Simulation summary

La2HfZrN2O4 (C2) was studied in GGA-PBEsol, where its orientationally averaged effective hole mass (harmonic average) equals 1.148 m_e, its G_VRH equals 91.75 GPa, its Young's modulus (Voigt–Reuss–Hill average) equals 235.4 GPa, its highest Γ-point phonon frequency of the simulation cell equals 816.0 cm-1, its energy of mixing ΔE_mix (reference states: LaHfNO₂ and LaZrNO₂, both in space group I212121) equals 0.026 meV/atom and its polycrystalline Poisson's ratio ν (Hill average) equals 0.283.

BaCa5Sr2Ta4O18 (P-6) was studied in r²SCAN (remark: doubtful), where its orientationally averaged effective hole mass (harmonic average) equals 3.614 m_e.

trigonal SrNiSeO₆ (P312, no. 149) was studied in r2SCAN+rVV10, where its orientationally averaged effective hole mass (harmonic average) equals 2.736 m_e.

Within GGA-PBEsol, Cs2TaOBr4Cl (I4mm) (remark: doubtful) is found to have an orientationally averaged effective hole mass (harmonic average) of 1.008 m_e.

rhombohedral YAlCO (R-3m, no. 166) was studied in SOGGA11, where its orientationally averaged effective hole mass (harmonic average) equals 0.436 m_e.

Within r²SCAN, tetragonal CaMo₂O₄ (I4₁/amd, no. 141) is found to have an orientationally averaged effective hole mass (harmonic average) of 0.853 m_e and a largest atomic spin magnetic moment of 1.676 μB.

Within SCAN, tetragonal Cs₄GaI₅ (I4, no. 79) (remark: doubtful) is found to have an orientationally averaged effective hole mass (harmonic average) of 3.498 m_e.

orthorhombic BeHgMgTe₃ (Imm2, no. 44) was studied in r²SCAN, where its orientationally averaged effective hole mass (harmonic average) equals 0.286 m_e.

Mg3CdZn2O6 (P3m1) was studied in AM05+U, where its orientationally averaged effective hole mass (harmonic average) equals 1.110 m_e.

Within r2SCAN+D3(BJ), triclinic ordered In₀.₂₅Ga₀.₇₅BiS (P1, no. 1) is found to have an orientationally averaged effective hole mass (harmonic average) of 0.239 m_e, a highest Γ-point phonon frequency of the simulation cell of 308.3 cm-1 and an energy of mixing ΔE_mix (reference states: InBiS and GaBiS, both in space group C2/m) of 1.231 meV/atom.

Within r2SCAN+SOC, trigonal FrCsAg₂Te₂ (P-3m1, no. 164) is found to have an orientationally averaged effective hole mass (harmonic average) of 0.151 m_e.

FrLiMgTeSe (C2221) was studied in GGA-PBEsol (remark: doubtful), where its orientationally averaged effective hole mass (harmonic average) equals 1.430 m_e.

Within r²SCAN, monoclinic ordered Cs₁.₅Rb₀.₅AuAs (Pm, no. 6) is found to have an orientationally averaged effective hole mass (harmonic average) of 1.164 m_e.

Within r²SCAN, monoclinic MgCd₂BeSe₄ (Pm, no. 6) is found to have an orientationally averaged effective hole mass (harmonic average) of 0.436 m_e.

Within HSE, Sn2Si3Ge3 (Pm) is found to have an orientationally averaged effective hole mass (harmonic average) of 0.128 m_e, a G_VRH of 50.06 GPa, a Young's modulus (Voigt–Reuss–Hill average) of 121.6 GPa, a highest Γ-point phonon frequency of the simulation cell of 401.3 cm-1, an energy of mixing ΔE_mix (reference states: SnGe₃ and SnSi₃, both in space group Pmn21) of 10.96 meV/atom and a polycrystalline Poisson's ratio ν (Hill average) of 0.214.

Within MS0, tetragonal MnBeZn₂O₄ (I-42m, no. 121) is found to have an orientationally averaged effective hole mass (harmonic average) of 2.888 m_e and a largest atomic spin magnetic moment of 4.456 μB.

Within r²SCAN, CdSb2 (P43212) is found to have an orientationally averaged effective hole mass (harmonic average) of 0.403 m_e.

Within LDA, Ca5Sb2OTe (P4/mmm) is found to have an orientationally averaged effective hole mass (harmonic average) of 0.185 m_e.

orthorhombic Ca₂MgPAs (Cmc2₁, no. 36) was studied in r²SCAN, where its orientationally averaged effective hole mass (harmonic average) equals 1.224 m_e.

Within GGA-PBEsol, Na2CaSnCl6 (R3) is found to have an orientationally averaged effective hole mass (harmonic average) of 3.080 m_e, a G_VRH of 8.87 GPa, a Young's modulus (Voigt–Reuss–Hill average) of 23.85 GPa, a C11 of 37.07 GPa and a C12 of 21.13 GPa.

chalcopyrite zinc germanium nitride was studied in LDA, where its orientationally averaged effective hole mass (harmonic average) equals 0.416 m_e.

Cu8SeO3 (F-43m) was studied in GGA-PBEsol, where its orientationally averaged effective hole mass (harmonic average) equals 0.396 m_e and its highest Γ-point phonon frequency of the simulation cell equals 724.9 cm-1.

Within r2SCAN+D3(BJ), Y4S3O4 (Amm2) is found to have an orientationally averaged effective hole mass (harmonic average) of 0.898 m_e.

Within GGA-PBEsol, Na4BaSb2 (R-3m) is found to have an orientationally averaged effective hole mass (harmonic average) of 0.484 m_e, a G_VRH of 15.55 GPa, a Young's modulus (Voigt–Reuss–Hill average) of 38.40 GPa, a C11 of 53.06 GPa and a C12 of 14.74 GPa.